{"compound": "Mo₁₀NbTa", "space_group": "C2/m", "method": "r²SCAN", "density of states within about 0.4 eV of the Fermi level [states/eV per atom]": 0.520, "shear modulus (Hill average) [GPa]": 118.8, "Young's modulus (Hill average) [GPa]": 309.4, "energy of mixing from TaMo5 and NbMo5 in the P-3m1 structure [meV/atom]": -0.032, "Poisson's ratio (Hill average)": 0.302, "longitudinal speed of sound in a polycrystal [km/s]": 6.257}
{"compound": "CaAg6Al6", "space_group": "C2/m", "system": "neutral Ca-on-Ag antisite (site 1 of 3), 26-atom cell", "method": "HSE06", "density of states within about 0.4 eV of the Fermi level [states/eV per atom]": 0.221}
{"compound": "IrCuZn6", "space_group": "Pmm2", "method": "r2SCAN+SOC", "density of states within about 0.4 eV of the Fermi level [states/eV per atom]": 0.286}
{"compound": "V7Mo", "space_group": "R-3m", "system": "Fe substituting for Mo, 1 in 4", "method": "HSE06", "density of states within about 0.4 eV of the Fermi level [states/eV per atom]": 0.926}
{"compound": "Co₄GaInY₄", "space_group": "C2", "method": "GGA-PBEsol", "density of states within about 0.4 eV of the Fermi level [states/eV per atom]": 0.837, "spin polarisation near the Fermi level [%]": -5.84, "shear modulus (Hill average) [GPa]": 38.96, "Young's modulus (Hill average) [GPa]": 103.3, "highest zone-centre vibration of the computed cell [cm⁻¹]": 252.9, "largest spin moment on one atom [μB]": 0.331}
{"compound": "Ge₇Ta₁₀", "space_group": "P3̄1m", "system": "In atom occupying a Ge lattice site (In_Ge) (6-fold site), 1 in 14", "method": "r²SCAN", "density of states within about 0.4 eV of the Fermi level [states/eV per atom]": 0.457}
{"compound": "C₃Si₂W", "space_group": "P3m1", "system": "neutral missing C atom (v_C) (next to 3 Si and 1 W), 24-atom cell", "method": "LDA", "density of states within about 0.4 eV of the Fermi level [states/eV per atom]": 0.375}
{"compound": "Mo₃NbTa₄", "space_group": "Pmmm", "system": "neutral missing Ta atom (v_Ta) (next to 6 Mo, 2 Nb and 6 Ta), 32-atom cell", "method": "rMS-RPBEl", "density of states within about 0.4 eV of the Fermi level [states/eV per atom]": 0.931}
{"compound": "MoN", "space_group": "P3m1", "method": "WC", "density of states within about 0.4 eV of the Fermi level [states/eV per atom]": 0.561}
{"compound": "V2IrC", "space_group": "P63/mmc", "system": "neutral Ir vacancy, 32-atom cell", "method": "r²SCAN", "density of states within about 0.4 eV of the Fermi level [states/eV per atom]": 0.628}
{"compound": "Nb3V8Mo", "space_group": "P3m1", "system": "Ti substituting for Nb (next to 4 Nb and 12 V), 1 in 9", "method": "HSE06", "density of states within about 0.4 eV of the Fermi level [states/eV per atom]": 0.585}
{"compound": "Mo₂Re₂S₇Se", "space_group": "Pm", "system": "neutral missing S atom (v_S) (site 1 of 7), 24-atom cell", "method": "rVV10", "density of states within about 0.4 eV of the Fermi level [states/eV per atom]": 0.404}
{"compound": "NiTa₂V₃", "space_group": "R3̄m", "system": "Mn atom occupying a Ta lattice site (Mn_Ta), 1 in 8", "method": "GGA-PBEsol", "density of states within about 0.4 eV of the Fermi level [states/eV per atom]": 1.118, "spin polarisation near the Fermi level [%]": -1.28, "net spin moment of the cell [μB]": 2.518, "largest spin moment on one atom [μB]": 2.753}
{"compound": "famatinite-type Cu₃SbSe₄", "method": "HSE12", "density of states within about 0.4 eV of the Fermi level [states/eV per atom]": 0.064}
{"compound": "Sc8C4N", "space_group": "R-3m", "system": "Si substituting for C (site 2 of 2), 25% Si", "method": "r²SCAN", "remark": "doubtful: the average over energy may be far from the value at the Fermi level itself, and can even change the other way", "density of states within about 0.4 eV of the Fermi level [states/eV per atom]": 0.567}
{"compound": "AgSn₄", "space_group": "C2/m", "method": "HSE06", "density of states within about 0.4 eV of the Fermi level [states/eV per atom]": 0.388}
{"compound": "Mo₂N₆TaW₃", "space_group": "P3m1", "method": "HSE12", "density of states within about 0.4 eV of the Fermi level [states/eV per atom]": 0.492}
{"compound": "Sc2AsSe", "space_group": "P4/mmm", "method": "LDA", "density of states within about 0.4 eV of the Fermi level [states/eV per atom]": 0.404}
{"compound": "BaAuO2", "space_group": "P63/mmc", "system": "F substituting for O, 1 in 16", "method": "LDA", "density of states within about 0.4 eV of the Fermi level [states/eV per atom]": 1.039}
{"compound": "Ge₂Sn₃", "space_group": "C2", "method": "LDA", "density of states within about 0.4 eV of the Fermi level [states/eV per atom]": 0.104}
{"compound": "Rh₅W₃", "space_group": "Amm2", "method": "GGA-PBEsol", "density of states within about 0.4 eV of the Fermi level [states/eV per atom]": 0.747}
{"compound": "AlGa₃P₂Sb₂", "space_group": "P3m1", "system": "neutral P antisite on the Al site (P_Al), 32-atom cell", "method": "r2SCAN+rVV10+SOC", "density of states within about 0.4 eV of the Fermi level [states/eV per atom]": 0.184}
{"compound": "Al₄Cu₂NiRu", "space_group": "Amm2", "system": "neutral missing Ru atom (v_Ru), 32-atom cell", "method": "HSE06", "density of states within about 0.4 eV of the Fermi level [states/eV per atom]": 0.227}
{"compound": "IrLaO₆Sb", "space_group": "P312", "system": "neutral O self-interstitial (Oᵢ), 27-atom cell", "method": "GGA-PBEsol", "density of states within about 0.4 eV of the Fermi level [states/eV per atom]": 0.430, "spin polarisation near the Fermi level [%]": -35.08, "net spin moment of the cell [μB]": 2.99, "largest spin moment on one atom [μB]": 0.508}
{"compound": "C₅Ge₂Si₅", "space_group": "P3m1", "method": "HSE06", "density of states within about 0.4 eV of the Fermi level [states/eV per atom]": 0.086}
{"compound": "AsCuGeTe", "space_group": "R3m", "method": "r2SCAN-L", "density of states within about 0.4 eV of the Fermi level [states/eV per atom]": 0.293}
{"compound": "rutile O₂V", "system": "Ti atom occupying a vanadium lattice site (Ti_V), 1 in 8", "method": "HSE06", "remark": "doubtful: the cells may be in different spin or electronic states, so their differences needn't come from the stated change", "density of states within about 0.4 eV of the Fermi level [states/eV per atom]": 0.002}
{"compound": "SrCa5Ag6", "space_group": "P2/m", "system": "neutral Ag vacancy (next to 6 Ag, 6 Ca and 2 Sr), 24-atom cell", "method": "r2SCAN+rVV10", "density of states within about 0.4 eV of the Fermi level [states/eV per atom]": 0.666}
{"compound": "N₆NbTi₃Zr₂", "space_group": "Pm", "method": "MVS", "density of states within about 0.4 eV of the Fermi level [states/eV per atom]": 0.382}
{"compound": "AlN₃Zr₄", "space_group": "P6₃/mmc", "system": "neutral missing N atom (v_N) (site 1 of 2), 48-atom cell", "method": "r²SCAN", "density of states within about 0.4 eV of the Fermi level [states/eV per atom]": 0.294}
{"compound": "super-Cmcm InSb", "method": "LDA", "density of states within about 0.4 eV of the Fermi level [states/eV per atom]": 0.383}
{"compound": "BaCd₄Pt₂", "space_group": "P4₂/mnm", "method": "r2SCAN+D3(BJ)-ATM", "density of states within about 0.4 eV of the Fermi level [states/eV per atom]": 0.328}